Simulation summary

| crystal | space group | system | method | calculated direct gap Eg,dir [eV] |
|---|---|---|---|---|
| monoclinic ordered Ge0.5Si0.5O2 | P21/c | under uniaxial strain of +2% in the [001] direction | GGA-PBE | 2.572 |
| rhombohedral Na2Ca6BiSbO12 | R-3 | - | rSCAN | 2.712 |